First-principles data

Q: What does r2SCAN give for a Si dangling bond (backed by two Si and one O) near the interface of HfO2/SiO2 on Si(001) (model 2) (0.5 Å into the Si from interface 1, the upper (001) face of Si against SiO2, total charge +1, reaction: Si-H + H in a bond of the channel → bare Si + H2) (remark: one path at one site in one model; the same calculation in HSE06 missed its lab check)?
A: The initial state (IS) energy with the noninteracting neutral dangling bond, H$_2$ gas molecule and Si valence-band-edge hole as the reference is -0.46 eV, the transition state (TS) energy with the noninteracting neutral dangling bond, H$_2$ gas molecule and Si valence-band-edge hole as the reference is 0.69 eV and the final-state energy relative to the isolated neutral dangling bond, gas-phase H$_2$ and a hole at the Si VBM is -0.05 eV.

Q: What does r2SCAN give for silicon dangling bond with two Si neighbors and one O neighbor, near the interface between Si(001) and HfO$_2$ (0.6 Å into the Si from interface 2, the lower (001) face of Si against HfO2, total charge +1, reaction: Si-H + H on an anion → bare Si + H2) (remark: one path at one site in one model; the reactants have a lower arrangement; the same calculation in HSE06 missed its lab check)?
A: The initial state (IS) energy with the noninteracting neutral dangling bond, H$_2$ gas molecule and Si valence-band-edge hole as the reference is -1.49 eV.

Q: What does HISS give for a Si dangling bond bonded to two O atoms and one Si atom near the interface between SiO$_2$ and Si(001) in model 2 (0.9 Å into the amorphous SiO2 from interface 1, total charge +1, reaction: Si-H + H on an anion → bare Si + H2) (remark: one path at one site in one model; the bonds that change differ from those named; the reactants have a lower arrangement; the same calculation in HSE06 missed its lab check)?
A: The initial state (IS) energy with the noninteracting neutral dangling bond, H$_2$ gas molecule and Si valence-band-edge hole as the reference is -0.75 eV.